Within r²SCAN+rVV10, ZrWSnS₆ (P3m1, #156) is found to have an E_f of -0.96 eV atom⁻¹.

Within DFT-HSE06, a sheet of ordered NbSSe₀.₅Te₀.₅ (remark: doubtful: it includes the strain energy of another functional's geometry) is found to have an E_f of -0.97 eV atom⁻¹.

ordered Rb₀.₅Na₀.₅Mg₀.₅Cd₀.₅Bi (Pmm2, #25) was studied in DFT-PBEsol, where its E_f equals -0.36 eV atom⁻¹.

Within DFT-r2SCAN, ScTlSe₂ (R3̄m, #166) is found to have an E_f of -1.46 eV atom⁻¹.

FrKNaBi (P-3m1) was studied in DFT-HSE06, where its E_f equals -0.42 eV atom⁻¹.

Within rMS-RPBEl, Mn₂RuGaN (P4/mmm, #123) is found to have an E_f of -0.13 eV atom⁻¹.

Within r²SCAN+rVV10, RbAgF₃ (I4/mcm, #140) (remark: doubtful: it includes the strain energy of another functional's geometry) is found to have an E_f of -2.13 eV atom⁻¹.

Within MACE-MPA-0 (machine-learned potential), ScSi₂ (Cmcm, #63) is found to have an E_f of -0.53 eV atom⁻¹.